{"compound": "indium gallium oxide (amorphous, 3 In per 1 Ga)", "system": "In atom (bonded to 5 O; to 6 O without the defect; 2.45 Å from the defect) at an O vacancy holding two H (charge +2; as one H on metal and a hydroxyl; the missing O was bonded to 3 In and 1 Ga; nearest metals In at 2.1 Å, Ga at 2.2 Å, In at 2.2 Å, In at 2.5 Å and In at 3.4 Å)", "method": "r²SCAN", "remark": "not checked against measurements; a learned potential made the glass; without the cell's charged background, about 0.2 eV higher per unit of positive charge; with the core hole its sign may differ", "initial-state chemical shift of the In 1s binding energy from its mean in the defect-free film [eV]": -0.29, "initial-state In 1s core-level binding energy shift relative to the same atom in the defect-free structure [eV]": 0.50}
{"compound": "amorphous In-Zn oxide (In:Zn = 5:1)", "system": "In atom (neighbours O at 2.07, 2.11, 2.12, 2.12 and 2.17 Å; nearest metal In at 3.17 Å; 1.98 Å from the defect) at an O vacancy (charge +2; the missing O was bonded to 4 In; nearest metals In at 2.0 Å, In at 2.5 Å, In at 2.9 Å, In at 3.0 Å and Zn at 3.2 Å)", "method": "r²SCAN", "remark": "not checked against measurements; a learned potential made the glass; includes a lasting rearrangement of the glass; without the cell's charged background, about 0.2 eV higher per unit of positive charge; with the core hole its sign may differ", "initial-state chemical shift of the In 1s binding energy from its mean in the defect-free film [eV]": 0.08, "initial-state In 1s core-level binding energy shift relative to the same atom in the defect-free structure [eV]": 0.48}
{"compound": "indium gallium oxide (amorphous, 2 In per 1 Ga)", "system": "In atom (bonded to 6 O; 2.57 Å from the defect) at interstitial H (charge +1; as a hydroxyl; nearest metals In at 2.3 Å, In at 2.6 Å, In at 2.7 Å, In at 2.7 Å and Ga at 3.0 Å)", "method": "r²SCAN", "remark": "not checked against measurements; a learned potential made the glass; without the cell's charged background, about 0.2 eV higher per unit of positive charge; with the core hole its sign may differ", "initial-state chemical shift of the In 1s binding energy from its mean in the defect-free film [eV]": 0.06, "initial-state In 1s core-level binding energy shift relative to the same atom in the defect-free structure [eV]": 0.00}
{"compound": "amorphous mixed oxide of indium, gallium and zinc in the atomic proportions 3:1:1", "system": "In atom (bonded to 6 O; 3.74 Å from the defect) at an O vacancy with one H 3.6 Å away (charge -1; as H on metal; the missing O was bonded to 3 In; the metals nearest to the vacant site are Ga at 1.7 Å, In at 1.7 Å, In at 2.3 Å, In at 3.1 Å and In at 3.1 Å)", "method": "r²SCAN", "remark": "not checked against measurements; a learned potential made the glass; it may ionize in a larger cell; metals trap two of the electrons, and in HSE06 such forms are almost never as stable as charge +1; without the cell's charged background, about 0.2 eV higher per unit of positive charge; with the core hole its sign may differ", "initial-state chemical shift of the In 1s binding energy from its mean in the defect-free film [eV]": 0.28, "initial-state In 1s core-level binding energy shift relative to the same atom in the defect-free structure [eV]": 0.03}
{"compound": "amorphous In-Zn oxide (In:Zn = 2:1)", "system": "In atom (bonded to 6 O; 3.66 Å from the defect) at interstitial H (charge -1; as a hydroxyl; nearest metals Zn at 2.5 Å, In at 2.5 Å, Zn at 2.5 Å, In at 2.9 Å and Zn at 3.1 Å)", "method": "r²SCAN", "remark": "not checked against measurements; a learned potential made the glass; it may ionize in a larger cell; metals trap two of the electrons, and in HSE06 such forms are almost never as stable as charge +1; without the cell's charged background, about 0.2 eV higher per unit of positive charge; with the core hole its sign may differ", "initial-state chemical shift of the In 1s binding energy from its mean in the defect-free film [eV]": 0.20, "initial-state In 1s core-level binding energy shift relative to the same atom in the defect-free structure [eV]": 0.25}
{"compound": "amorphous In2O3", "system": "In atom (bonded to 6 O; 2.71 Å from the defect) at interstitial H (charge +1; as a hydroxyl; nearest metals In at 2.7 Å, In at 2.7 Å, In at 2.7 Å, In at 3.2 Å and In at 3.8 Å)", "method": "r²SCAN", "remark": "not checked against measurements; a learned potential made the glass; the structure isn't a minimum in HSE06; without the cell's charged background, about 0.2 eV higher per unit of positive charge; with the core hole its sign may differ", "initial-state chemical shift of the In 1s binding energy from its mean in the defect-free film [eV]": 0.03, "initial-state In 1s core-level binding energy shift relative to the same atom in the defect-free structure [eV]": 0.29}
{"compound": "amorphous In-Ga-Zn oxide (In:Ga:Zn = 2:1:3)", "system": "In atom (neighbours O at 2.11, 2.13, 2.17, 2.17, 2.21 and 2.24 Å; nearest metal Ga at 2.92 Å), defect-free, quenched sample 3", "method": "r²SCAN", "remark": "not checked against measurements; a learned potential made the glass", "initial-state chemical shift of the In 1s binding energy from its mean in the defect-free film [eV]": -0.13}
{"compound": "amorphous mixed oxide of indium, gallium and zinc in the atomic proportions 4:1:1", "system": "In atom (bonded to 5 O; 3.93 Å from the defect) at interstitial H (charge -1; as a hydroxyl; nearest metals In at 2.5 Å, In at 2.5 Å, Zn at 2.5 Å, In at 2.8 Å and In at 3.0 Å)", "method": "r²SCAN", "remark": "not checked against measurements; a learned potential made the glass; metals trap two of the electrons, and in HSE06 such forms are almost never as stable as charge +1; includes a lasting rearrangement of the glass; without the cell's charged background, about 0.2 eV higher per unit of positive charge; with the core hole its sign may differ", "initial-state chemical shift of the In 1s binding energy from its mean in the defect-free film [eV]": 0.39, "initial-state In 1s core-level binding energy shift relative to the same atom in the defect-free structure [eV]": -0.06}
{"compound": "amorphous In-Zn oxide (In:Zn = 1:2)", "system": "In atom (bonded to 6 O; 3.68 Å from the defect) at interstitial H (charge -1; as H on metal; nearest metals Zn at 1.6 Å, Zn at 1.8 Å, Zn at 2.5 Å, In at 2.9 Å and Zn at 3.3 Å)", "method": "r²SCAN", "remark": "not checked against measurements; a learned potential made the glass; usually not the lowest form at this charge; without the cell's charged background, about 0.2 eV higher per unit of positive charge; with the core hole its sign may differ", "initial-state chemical shift of the In 1s binding energy from its mean in the defect-free film [eV]": -0.03, "initial-state In 1s core-level binding energy shift relative to the same atom in the defect-free structure [eV]": -0.18}
{"compound": "amorphous mixed oxide of indium, gallium and zinc in the atomic proportions 3:2:1", "system": "In atom (bonded to 5 O; to 6 O without the defect; 2.26 Å from the defect) at an O vacancy (charge +2; the missing O was bonded to 2 In, 1 Ga and 1 Zn; nearest metals In at 2.3 Å, In at 2.3 Å, Ga at 2.3 Å, Zn at 2.4 Å and Ga at 3.6 Å)", "method": "r²SCAN", "remark": "not checked against measurements; a learned potential made the glass; includes a lasting rearrangement of the glass; without the cell's charged background, about 0.2 eV higher per unit of positive charge; with the core hole its sign may differ", "initial-state chemical shift of the In 1s binding energy from its mean in the defect-free film [eV]": 0.66, "initial-state In 1s core-level binding energy shift relative to the same atom in the defect-free structure [eV]": 0.47}